Crystal & Symmetry & System & Functional & Remark & Result \\
\hline
Ga$_{2}$O$_{3}$ (amorphous) & - & 108 O atoms, quenched, defect-free, sample ID 1 & r²SCAN with semicore states & such values missed their lab check; a learned potential made the glass & overall mean magnitude of the ¹⁷O NMR quadrupolar coupling C_Q 5.13 MHz; mean absolute ¹⁷O quadrupolar coupling constant C_Q over the 98 sites coordinated by 3 metal atoms 5.28 MHz; mean absolute ¹⁷O quadrupolar coupling constant C_Q over the 9 sites coordinated by 4 metal atoms 3.24 MHz \\
amorphous HfO$_{2}$ with 6.7 OH per 100 Å² of surface & - & reaction [C4H9O3P]H* + Hf(NMe2)4 → [C4H9O3P]Hf(NMe2)3* + HNMe2 (Hf(NMe2)4 = tetrakis(dimethylamido)hafnium) at a full inhibitor layer of butylphosphonic acid (bound by BuPO3H2 + OH* → PC4H10O3* + H2O; 3.3 per nm²), less one molecule per cell,, A = 1.19 nm², P = 10 Pa & transition-state theory on HSE06-D3(BJ)//r²SCAN+rVV10 & not checked against measurements; from a constrained structure, not a true saddle; one patch of a glass that a learned potential made; the top may be a constrained point on the way into the layer; the true top may be higher; with estimated vibrations & log₁₀ of the net reaction rate per surface site (s⁻¹) at 150 °C, side reactions ignored -0.3; log₁₀ of the net reaction rate per surface site (s⁻¹) at 250 °C, side reactions ignored -1.5; log₁₀ of the net reaction rate per surface site (s⁻¹) at 350 °C, side reactions ignored -2.4 \\
germanium-doped wurtzite ZnO (4.17% of the cation sites) with 4.17% compensating cation vacancies & - & unstressed single-domain crystal, disorder represented by a single Zn$_{44}$Ge$_{2}$O$_{48}$ quasirandom cell & r²SCAN+rVV10 & - & clamped-ion piezoelectric constant e33 -0.64 C/m2; e33^int 1.96 C/m2; clamped-ion C33 309 GPa \\
Ag & Fm-3m & Zn on Ag's site at the intrinsic stacking fault on (111), relative to its site in the bulk & PBEsol on rescaled r²SCAN geometries (VASP) & not checked against measurements & relative energy of the site with local hexagonal stacking at a distance of 1.2 Å from the middle of the fault -0.017 eV; site energy ΔE in a cubic (ABC) stacking environment, 3.6 Å from the central plane of the planar defect -0.004 eV \\
bare tungsten(110) & - & reaction MoCp2H2 → MoH(C5H5)2* + H* (MoCp2H2 = bis(cyclopentadienyl)dihydridomolybdenum) at a full inhibitor layer of butanethiol (bound by BuSH → C4H9* + S* + ½ H2; 2.7 per nm²), simulation cell cross-section 1.48 nm² & rev-vdW-DF2//r²SCAN+rVV10 & not checked against measurements; a spectator ligand has slipped on or left its metal; the inhibitors move aside, over an unknown barrier & reaction energy to the adsorbed products, relative to the separated reactants -0.49 eV \\
monoclinic ZrO2 & P21/c & vacancy of Zr, charge -3, spin 1/2, about C1 symmetry, nucleus: Zr with 7 O at 1.92 to 2.32 Å, 2.12 Å from the atom with the most spin & r²SCAN on HSE06 geometries & this charge is never the stable one; the isotropic part is numerically unsure by about 3 MHz; the isotropic part lacks core polarization; in a test radical the isotropic part was over 25% off the all-electron value & ⁹¹Zr isotropic hyperfine coupling constant 9.65 MHz \\
amorphous In-Ga-Zn oxide (In:Ga:Zn = 4:2:3) & - & Ga atom (bonded to 4 O; to 5 O without the defect; 2.27 Å from the defect) at an O vacancy (charge +2; the missing O was bonded to 2 In and 2 Ga; nearest metals Ga at 2.3 Å, In at 2.3 Å, Ga at 2.6 Å, In at 2.6 Å and In at 3.4 Å) & DFT (r2SCAN) & such values missed their lab check; a learned potential made the glass; the sign means little, as η is near 1 & gallium-71 quadrupolar coupling C_Q 9.7 MHz; EFG asymmetry parameter η 0.94 \\
gas-phase reaction SeH(NCO) → SeH + NCO & - & - & a collision-limit estimate on CCSD(T)//PBE0-D3(BJ) & not checked against measurements & log10(k∞,max/s⁻¹) at 200 °C -9.6; log10(k∞,max/s⁻¹) at 300 °C -5.0; log10(k∞,max/s⁻¹) at 400 °C -1.7 \\
substitutional F at a lattice site 2.3 Å below the stepped Ru(10-15) surface & - & - & RPBE on rescaled rev-vdW-DF2 geometries & the same calculation in rev-vdW-DF2 missed its lab check on pure metals; metastable, as the impurity lies over 1 eV lower away from the site & substitution energy of F for Ru (F referenced to gas-phase HF minus ½ H$_{2}$, Ru to solid Ru) 4.24 eV; E$_{seg}$ (vs. equivalent site 3.9 Å deep, negative when this site is preferred) -0.41 eV \\
α-Al$_{2}$O$_{3}$ & R-3c & $\mathrm{As_{Al}}$ center, q = +2, w/o free-carrier scattering, directional avg. & r²SCAN + T-matrix and Boltzmann transport & this method missed its lab check on dopants that give free carriers; the defect's scattering is probably a little low & critical defect density n$_{c}$ for a 10% loss of lattice thermal conductivity (LTC) at 300 K 4.8e+19 per cm³; critical defect density n$_{c}$ for a 50% loss of lattice thermal conductivity (LTC) at 300 K 9e+20 per cm³ \\
ScRh3B & Pm-3m & - & r²SCAN + Boltzmann transport with electron-phonon scattering & this method missed its lab check on Hall coefficients for a constant mean free path & normal Hall coefficient at 295 K (low field, negative for n-type conduction) 3.97 ×10⁻¹⁰ m³/C; lattice-scattering-limited Hall mobility at 295 K 15 cm2/V·s \\
alpha-quartz SiO2 & P3221 & interstitial Na, charge 0, spin 1/2, about C1 symmetry, nucleus: Si with 4 O at 1.69 to 1.76 Å, with the most spin & r²SCAN on HSE06 geometries & this charge is never the stable one; the isotropic part lacks core polarization & ²⁹Si isotropic hyperfine coupling constant -1132 MHz; anisotropic HF interaction constant b for ²⁹Si (defined by A∥ = a + 2b) -42.0 MHz \\
amorphous indium gallium zinc oxide with an atomic ratio of In:Ga:Zn = 1:3:6 & - & O atom (bonded to 1 In, 1 Ga and 2 Zn; 3.66 Å from the defect) at an O vacancy (charge +2; the missing O was bonded to 4 Zn; nearest metals Zn at 2.2 Å, Zn at 2.3 Å, Zn at 2.5 Å, Zn at 2.6 Å and Zn at 2.7 Å) & LAK on r²SCAN geometries & such values missed their lab check; a learned potential made the glass & ¹⁷O quadrupole coupling C_Q (eQV_zz/h) 2.26 MHz \\
amorphous indium gallium zinc oxide with an atomic ratio of In:Ga:Zn = 3:1:2 & - & O atom (bonded to 1 In and 3 Zn; 3.04 Å from the defect) at an O vacancy holding one H (charge +1; as H on metal; the missing O was bonded to 1 In, 1 Ga and 2 Zn; nearest metals Ga at 1.7 Å, In at 2.2 Å, Zn at 2.9 Å, Zn at 3.0 Å and Zn at 3.0 Å) & LAK on r²SCAN geometries & such values missed their lab check; a learned potential made the glass; includes a lasting rearrangement of the glass & ¹⁷O quadrupole coupling C_Q (eQV_zz/h) 4.19 MHz \\
clean (111) surface of iridium & - & surface Ir atom (bonded to 9 Ir, and to S of the adsorbate; 0.1 Å above the adsorbate-free surface's top heavy atom) beside intact adsorbed BuSH, surface coverage 0.98 nm⁻² & RPBE ΔSCF on r²SCAN+rVV10 geometries & its lab check passed, but had no case like this & binding energy E$_{b}$ of the iridium 4f7/2 level with respect to the Fermi energy after calibration to one experimental line 60.67 eV; ΔBE(Ir 4f7/2) vs. the substrate peak -0.13 eV \\
gas-phase dissociative electron attachment e⁻ + SiF(OMe)3 → Si(OMe)3⁻ + F & - & - & ωB97M-V//ωB97X-D3(BJ) & not checked against measurements & 0 K thermochemical threshold energy 5.57 eV \\
gas-phase dissociative ionization e⁻ + AsH2Me → AsHMe⁺ + H + 2 e⁻ & - & - & ωB97M-V//ωB97X-D3(BJ) & not checked against measurements & 0 K thermochemical threshold energy 11.49 eV \\
gaseous MeC≡CMe & - & name: 2-butyne & CCSD(T)//ωB97X-D3(BJ) & - & first vertical ionization energy 9.83 eV; adiabatic ionization potential 9.52 eV \\
gaseous SiHClI & - & name: chloroiodosilyl radical & ωB97M-V//ωB97X-D3(BJ) & - & Si(3p) character of the hole left by vertical ionisation 43 %; I(5p) character of the hole left by vertical ionisation 21 %; Si(3s) character of the hole left by vertical ionisation 16 %; Cl(3p) character of the hole left by vertical ionisation 11 %; H(1s) character of the hole left by vertical ionisation 5 %; RMS radius of the vertically ionized orbital 2.0 Å \\
aqueous [Ti(C4H5O4)(OH)3(H2O)] & - & distorted octahedral, singlet, ligand bound by 2 carboxyl O, protonated at carboxyl O; ligand, in any protonation state: succinate & ωB97M-V/SMD//B3LYP-D4 with no outer waters & - & highest occupied molecular orbital (HOMO) energy -11.040 eV; LUMO eigenvalue (state may have diffuse character) 0.456 eV; continuum solvation energy -134.1 kJ/mol; net dipole moment 12.28 D \\
m-ZrO$_{2}$ (P21/c) with Ce on 6.25% of cation sites, layered dopant ordering in contiguous cation planes normal to the polar-phase c axis & - & Zr$_{30}$Ce$_{2}$O$_{64}$ periodic cell, no epitaxial constraint, relaxed lattice & HSE06 on r²SCAN+rVV10 geometries & not checked against measurements & computed bandgap (counting any defect levels) 4.00 eV \\
F occupying the oxygen site in amorphous 3:2:1 In-Ga-Zn oxide & - & O site, defect-free cell: d(O–Ga) = 1.91 Å, d(O–In) = 2.17, 2.21 Å, d(O–Zn) = 2.24 Å & HSE06 (relaxed in HSE06) & a learned potential made the glass; not checked against measurements; one site in one model & O vacancy filling energy relative to ½F$_{2}$ (q = 0 empty, q = +1 filled, E$_{F}$ at the CBM, negative if exothermic) -4.84 eV; O vacancy filling energy relative to ½F$_{2}$ (q = +2 empty, q = +1 filled, E$_{F}$ at the CBM, negative if exothermic) -4.04 eV \\
hafnon (HfSiO$_{4}$) & - & $\mathrm{N_{O}}$–$\mathrm{N_{O}}$, charge 0, atom: Hf with 2 N at 2.06 to 2.23 Å and 6 O at 2.08 to 2.40 Å, 2.1 Å from the defect & r²SCAN ΔSCF & such values missed their lab check, which had only other elements; the frozen core may make Hf's shifts 10 to 20% too large & Hf 4f binding energy shift with respect to the pristine bulk -0.97 eV; initial-state component of the hafnium 4f XPS chemical shift, referenced to the defect-free host -0.83 eV; final-state relaxation contribution to the Hf 4f BE shift from the perfect-lattice value -0.14 eV \\
sinoite (Si$_{2}$N$_{2}$O) & - & $\mathrm{V_{N}}$–$\mathrm{Al_{Si}}$, charge +1, spin 1/2, about C1 symmetry, nucleus: Si with 1 O at 1.59 Å and 2 N at 1.69 Å, 3.12 Å from the atom with the most spin & r²SCAN on HSE06 geometries & this charge is never the stable one; not fully relaxed & spin-up minus spin-down electron count in the atom's Voronoi cell 0.269 electrons \\
amorphous InZnO_x (In/Zn = 1/3) & - & O atom (bonded to 1 In and 3 Zn; 3.47 Å from the defect) at an O vacancy (charge 0; the missing O was bonded to 1 In and 3 Zn; nearest metals Zn at 1.7 Å, Zn at 1.8 Å, In at 2.0 Å, Zn at 2.4 Å and In at 3.3 Å) & DFT (r2SCAN) & not checked against measurements; a learned potential made the glass; with the core hole its sign may differ & initial-state O 1s core-level binding energy shift relative to the O average in the defect-free film -0.12 eV; O 1s binding energy shift in the initial-state approximation, relative to the same atom without the defect -0.04 eV \\
(O$_{2}$)_i in low-density a-InGaZnO$_{4}$ (ρ = 5.53 g cm⁻³) & - & void-adjacent site whose q = 0 configuration is triplet O$_{2}$ with neither O metal-bound & DD-PBE0 & a learned potential made the glass; not checked against measurements, and a related check on crystals missed; one site in one model; includes a lasting rearrangement of the glass & (-2/0) level's depth below the conduction band minimum 1.18 eV; (-1/0) level's depth below the conduction band minimum 1.58 eV; (-2/-1) level's depth below the conduction band minimum 0.78 eV \\
Sc-O bond breaking by HF$_{2}$⁻(aq) in Sc$_{2}$O$_{3}$ modeled as a Sc(OH)F(H$_{2}$O)-OSc(OH)$_{2}$(H$_{2}$O) cluster & - & explicit solvation by 3 extra H2O, etchant conc. 1 M, alternate mechanism to the lowest found, via initial addition of the new ligand to the metal & LC-ωPBE-D3(BJ)/SMD//B3LYP-D4 & this method missed its lab check; the metal has fewer neighbors than in many solids, so may react far more easily than its film; the metal may hold too few waters; ωB97M-V's barriers on metals are below measured ones; forms with a further bridge, which can be much lower, were left out & ΔG‡ at 25 °C (maximum rise in G from the reactants or any prior minimum) 56.8 kJ/mol \\
gas-phase dissociation Ir(MeCp)(CO) → Ir(MeCp) + CO & - & - & r²SCAN-D4//ωB97X-D3(BJ) & not checked against measurements; a ground state's spin is unsure & ΔE$_{diss}$(0 K) 3.35 eV \\
EI fragmentation Mo(NH$_{2}$)$_{2}$ + e⁻ → [NH$_{2}$]⁺ + Mo(NH$_{2}$) + 2e⁻ (gas phase) & - & - & r²SCAN-D4//ωB97X-D3(BJ) & not checked against measurements; a structure keeps a stray imaginary mode & 0 K thermochemical threshold energy 14.56 eV \\
Ge•(Si₂Ge) dangling bond near the relaxed Si$_{0.5}$Ge$_{0.5}$(001)/SiO$_{2}$ boundary & - & 1.4 Å into the Si0.5Ge0.5 from interface 1, total charge 0, reaction: Ge• + H2 → Ge-H + H & RPBE + transition-state theory with a kT/h prefactor & one path at one site in one model; the released atom ends up bonded, not free; the same calculation in HSE06 missed its lab check & log10 of the forward rate constant (s⁻¹) from the ZPE-corrected barrier at 125 °C -3.5; log10 of the forward rate constant (s⁻¹) from the ZPE-corrected barrier at 400 °C 3.4; log10(k$_{reverse}$ [s⁻¹]) at 125 °C, incl. ZPE 2.9; log10(k$_{reverse}$ [s⁻¹]) at 400 °C, incl. ZPE 7.2 \\
isolated neutral Co–Re diatomic system & - & lowest electronic state located, positive if the negative end points away from Re & scalar-relativistic r²SCAN & - & net electric dipole at a pair distance of 1.3 Å 0.12 D; net electric dipole at a pair distance of 1.4 Å 0.26 D; net electric dipole at a pair distance of 1.5 Å 1.03 D; net electric dipole at a pair distance of 1.6 Å 0.84 D; net electric dipole at a pair distance of 1.8 Å 0.39 D; net electric dipole at a pair distance of 2 Å 0.05 D \\
the gas-phase reaction Sc(acac)3 → Sc(CH3C(O)CHC(CH2)O)(acac) + Hacac & - & Hacac: acetylacetone (enol), acac: acetylacetonate & transition-state theory on ωB97M(2)//ωB97M-V with Lindemann falloff & the same calculation in ωB97M-V missed its lab check on main-group rates; the saddle lies below the separated products & log10(k$_{max}$ / s⁻¹) at 300 °C in 100 Pa N$_{2}$, with k$_{max}$ an upper bound on the rate constant -7.3 \\